1. anosovite-type tritantalum pentanitride, magnesium at an interstitial site (Mg_i): r²SCAN with HSE06 band edges + a hydrogenic model with r²SCAN's band mass (remark: a lower state may be missing) double donor level (1+/2+) above E_v 2.26 eV, double donor level (1+/2+) below E_c 0.01 eV, donor level (0/1+) above E_v 2.27 eV, donor level (0/1+) below E_c 0.00 eV
2. NiSi2 (Fm-3m), slip by [100] on (001), between atomic planes 1.31 Å apart, under 3% compressive strain along the plane's normal, counting the work against that constant stress: RPBE on r²SCAN geometries (remark: not checked against measurements) unstable stacking fault energy γ_usf with relaxation only normal to the slip plane 1603 mJ/m²
3. α-cristobalite SiO2(101) with 4.9 single silanols per nm², band of the O-H stretch of OH bonded to Si (2 modes per cell) at the reacting site before the step O-H* + SiH3(NiPr2) → O-SiH3* + HNiPr2, 1.6 nm² cell: rev-vdW-DF2 (remark: such values missed their lab check in r2SCAN+rVV10) harmonic band position averaged over modes with intensities as weights 3622 cm^-1
4. SiH4(ads) → SiH3(ads) + H(ads) on Mo(110) at a Cl precoverage of 5.3 nm⁻², periodic surface cell of 1.12 square nanometres: r²SCAN+rVV10//rev-vdW-DF2 (remark: the same calculation in rev-vdW-DF2 missed its lab check on clean surfaces' barriers; the layer rearranges into a higher form than its reference, and a lower one may exist) E_a,rev (from separately adsorbed products) 0.58 eV, E_a,app (from the gas-phase reactant) -1.95 eV
5. wurtzite GaN with 4.17% Zn and 4.17% Ti on the cation sublattice, fully relaxed Ga44Zn2Ti2N48 supercell, one special quasi-random structure: r²SCAN+rVV10 (remark: not checked against measurements) a lattice parameter 3.185 Å, lattice constant c 5.177 Å
6. zincblende indium monophosphide, iron-for-indium substitution (FeIn), chemical potentials referenced to the elemental phases: r²SCAN+rVV10 with HSE06 band edges (remark: not checked against measurements) energy of defect formation with the Fermi level at the gap centre 1.38 eV, lowest-formation-energy charge state at midgap 0.00 e
7. O atom elimination from MoO2Cl(NH2) upon gas-phase electron capture to leave the MoOCl(NH2)⁻ anion: B2GP-PLYP-D3(BJ)//ωB97X-D3(BJ) (remark: not checked against measurements) thermochemical threshold at 0 K 5.26 eV
8. amorphous In-Ga-Zn oxide (In:Ga:Zn = 1:2:1), O atom (bonded to 1 In and 2 Ga at 1.84 to 2.19 Å), defect-free, quenched sample 3: r²SCAN (remark: such values missed their lab check; a learned potential made the glass) ¹⁷O quadrupole coupling constant (C_Q) 5.49 MHz, asymmetry parameter of the nuclear quadrupole interaction 0.67